Compound & System & Method & Remark & log10 of the upper limit to the high-pressure-limit rate constant (s⁻¹) at 200 °C & log10 of the upper limit to the high-pressure-limit rate constant (s⁻¹) at 300 °C & log10 of the upper limit to the high-pressure-limit rate constant (s⁻¹) at 400 °C \\
\hline
the gas-phase reaction MgClBr → MgCl + Br & - & a collision-limit estimate on PBE0-D3(BJ) & not checked against measurements & -26.7 & -19.2 & -14.0 \\
gas-phase reaction MnCp(CO)2(PMe3) → MnCp(CO)(PMe3) + CO & - & a collision-limit estimate on r2SCAN-D4//PBE0-D3(BJ) & not checked against measurements & -7.0 & -2.3 & 0.9 \\
the gas-phase reaction ZrCl3(NSi2H6) → ZrCl3 + NSi2H6 & NSi2H6: disilylamido & a collision-limit estimate on CCSD(T)//PBE0-D3(BJ) & not checked against measurements & -31.0 & -22.2 & -16.0 \\
gas-phase reaction Mo(CO)5(SMe2) → Mo(CO)5 + Me2S & - & a collision-limit estimate on CCSD(T)//PBE0-D3(BJ) & not checked against measurements & 3.0 & 5.7 & 7.6 \\
gas-phase reaction TeH(nPr) → TeH + nPr & - & a collision-limit estimate on ωB97M-V//PBE0-D3(BJ) & not checked against measurements; spin-orbit coupling is treated only roughly & -5.1 & -1.1 & 1.7 \\
the gas-phase reaction AlMe2(StBu) → AlMe2 + StBu & - & a collision-limit estimate on ωB97M-V//PBE0-D3(BJ) & not checked against measurements & -24.5 & -16.9 & -11.5 \\
the gas-phase reaction V(NtBu)(NH2)3 → V(NtBu)(NH2)2 + NH2 & - & a collision-limit estimate on ωB97M-V//PBE0-D3(BJ) & not checked against measurements; unsure, as CCSD(T) disagrees & -13.2 & -7.6 & -3.7 \\
the gas-phase reaction ZrCl(NMe2)3 → Zr(NMe2)3 + Cl & - & a collision-limit estimate on PBE0-D3(BJ) & not checked against measurements & -40.4 & -30.4 & -23.3 \\
gas-phase reaction TeMeBr → TeMe + Br & - & a collision-limit estimate on CCSD(T)//PBE0-D3(BJ) & not checked against measurements; spin-orbit coupling is treated only roughly & -7.3 & -3.3 & -0.6 \\
the gas-phase reaction NbCl4(NCO) → NbCl4 + NCO & - & a collision-limit estimate on PBE0-D3(BJ) & not checked against measurements & -14.7 & -8.8 & -4.7 \\
gas-phase reaction AuCl → Au + Cl & - & a collision-limit estimate on ωB97M(2)//PBE0-D3(BJ) & not checked against measurements & -16.9 & -11.3 & -7.5 \\
gas-phase reaction GeMe3(OSiH3) → GeMe2(OSiH3) + Me & - & a collision-limit estimate on CCSD(T)//PBE0-D3(BJ) & not checked against measurements & -19.2 & -12.6 & -8.0 \\